Computed values

PBE+D3(BJ) predicts that neutral antisite C on the Si sublattice (site 2 of 2) in 4H-SiC [P6₃mc] (32-atom cell, C-rich) has an energy of formation of 3.2 eV.

PBEsol predicts that a (101̄0)-oriented TaN surface [P6̄2m] (7.5 Å film) has a work function Φ of 4.4 eV. Experiment gives TaN (phase not stated) a work function of 4.3 eV (film, approximate, gate metal).

PET-OMat-S (machine-learned potential) gives a (112̄0)-oriented NiAs-type AuSn surface (8.6 Å film) a surface energy γ of 0.6 J/m².

PBEsol predicts that a (110)-oriented zinc-blende SiGe surface (9.8 Å film, hydrogen-capped) has a γ (relative to bulk and molecular H₂) of 0.260 J/m².

LAK predicts that the (010) surface of HgZn3S4 [Cm] (7.7 Å film) has an electron affinity (EA) of 3.7 eV.

PBEsol gives the (100) surface of SnSi2Ge3 [I-4m2] (6.1 Å film, hydrogen-capped) an electron affinity (EA) of 3.5 eV.

rSCAN predicts that a neutral Co vacancy in B20 CoSi [P213] (32-atom cell) has a calculated E_LUMO − E_HOMO of 0.000 eV.

PBE predicts that a (101)-oriented CoNiSi₄ surface [P4/mmm] (9.3 Å film) has a work function Φ of 5.0 eV.